Sr₂Ag₂NiO₂Se₂ (space group I4/mmm) was studied in r²SCAN (remark: doubtful), where its cell volume per atom equals 18 A^3/atom. OsHBr₆ (space group C2/m) was studied in PET-OMat-S+D3(BJ) (machine-learned potential), where its cell volume per atom equals 27 A^3/atom. chalcopyrite InGaP2 (space group I-42d) was studied in r²SCAN, where its cell volume per atom equals 23 A^3/atom. WMnNiAl (space group F-43m) was studied in MACE-MPA-0 (machine-learned potential), where its cell volume per atom equals 13 A^3/atom.